{"formula": "TiTaO4", "sg": "P-4m2", "case": "at the lattice parameters of YTaO4", "xc": "r²SCAN", "magnetic moment per atom [μ_B/atom]": 0.2}
{"formula": "Li2CaCoF7", "sg": "Ima2", "xc": "r²SCAN", "magnetic moment per atom [μ_B/atom]": 0.0}
{"formula": "Fe3SSe2", "sg": "P-6m2", "xc": "LDA", "magnetic moment per atom [μ_B/atom]": 1.1}
{"formula": "ilmenite-type MnNiO3", "case": "uniaxial ε_[1-100] = +4.5%, ε⊥ = 0", "lab value": "unstrained MnNiO3 (ilmenite, R-3): saturation moment per atom = 0.14 μB (approximate, per formula unit)", "xc": "r²SCAN", "remark": "not the ground state", "magnetic moment per atom [μ_B/atom]": 1.0}
{"formula": "LaCrO3", "sg": "Pm-3m", "xc": "PBE", "remark": "not the ground state", "magnetic moment per atom [μ_B/atom]": 0.6}
{"formula": "VNbC2", "sg": "P-6m2", "case": "under an applied pressure of 10 GPa", "xc": "r²SCAN", "remark": "doubtful: the cells may be in different spin or electronic states, so their differences needn't come from the stated change", "magnetic moment per atom [μ_B/atom]": 0.2}
{"formula": "MnIn2TiO6", "sg": "P-6m2", "case": "uniaxial strain ∥ [11-20]: -2%", "xc": "LDA", "magnetic moment per atom [μ_B/atom]": 0.3}
{"formula": "CrIr3", "sg": "Pm-3m", "xc": "PBEsol", "magnetic moment per atom [μ_B/atom]": 0.3}
{"formula": "RbNiCl3", "sg": "P63/mmc", "case": "-1% uniaxial strain along [0001]", "xc": "PBEsol", "magnetic moment per atom [μ_B/atom]": 0.4}
{"formula": "PrMnCo", "sg": "Ima2", "case": "+2.4% isotropic strain within the (001) plane", "xc": "PBE", "remark": "doubtful", "magnetic moment per atom [μ_B/atom]": 0.0}
{"formula": "Rb2KMn2F7", "sg": "I4/mmm", "xc": "r²SCAN", "magnetic moment per atom [μ_B/atom]": 0.0}
{"formula": "corundum V2O3", "sg": "R-3c", "xc": "PBE", "magnetic moment per atom [μ_B/atom]": 0.4}